First-principles data

CsRbLi2SSe (No. 38) by PET-MAD-S 1.6+D3(BJ) (machine-learned potential) -> formation energy -1.22 eV per atom
PdAu2InBi (No. 156) by HSE06 hybrid DFT -> formation energy -0.07 eV per atom
V2Pt3Zn (No. 123) by GGA-PBEsol -> formation energy -0.59 eV per atom
Nb6Pd3Au (No. 38) by MS0 -> formation energy -0.29 eV per atom
Cu2TlAlSe4 (I-42m) by SevenNet-0 (machine-learned potential) -> formation energy -0.44 eV per atom
CrTi2HfN4 (Cmmm) by r2SCAN+rVV10 (remark: doubtful: it includes the strain energy of another functional's geometry) -> formation energy -1.71 eV per atom
Zr2BiAs (No. 166) by AM05 -> formation energy -0.77 eV per atom
C5H4Br2OS2 (C2/c) by rVV10 -> formation energy -0.24 eV per atom
Ni2CoAgIn2 (No. 38) by BEEF-vdW (remark: doubtful: it includes the strain energy of another functional's geometry) -> formation energy 0.17 eV per atom
BaGaGeF (No. 129) by GGA-PBEsol -> formation energy -1.72 eV per atom
TaP (No. 63) by r2SCAN meta-GGA -> formation energy -0.63 eV per atom
RbNa3Ga4H4 (No. 6) by r2SCAN meta-GGA -> formation energy -0.20 eV per atom
Ga2B3NSb4 (No. 160) by MACE-MPA-0 (machine-learned potential) -> formation energy 0.48 eV per atom
Zr4TiRuN6 (No. 38) by WC (remark: doubtful: it includes the strain energy of another functional's geometry) -> formation energy -1.61 eV per atom
ScGeSbTe4 (R3m) by SCAN (remark: doubtful: it includes the strain energy of another functional's geometry) -> formation energy -0.50 eV per atom
AlGeP (P3m1) by PET-OMat-S (machine-learned potential) -> formation energy -0.36 eV per atom
CoPt2PdGe4 (No. 6) by GGA-PBEsol -> formation energy -0.47 eV per atom
C6H3F3 (No. 15) by rev-vdW-DF2 -> formation energy -0.47 eV per atom
Ti6AlSnC2 (No. 225) by WC (remark: doubtful: it includes the strain energy of another functional's geometry) -> formation energy -0.66 eV per atom
CO2 (P42/mnm), started as P42/mnm by DFT-LDA -> formation energy -1.37 eV per atom
TiTaGaC (No. 164) by PET-MAD-S 1.6 (machine-learned potential) -> formation energy -0.76 eV per atom
Cr2Ti3Hf2N7 (No. 160) by GGA-PBEsol -> formation energy -1.49 eV per atom
Mg4Nb2S9 (No. 176) by MACE-MPA-0+D3(BJ) (machine-learned potential) -> formation energy -1.18 eV per atom
Hf3Sn (Pm-3n) by PET-MAD-S 1.6 (machine-learned potential) -> formation energy -0.25 eV per atom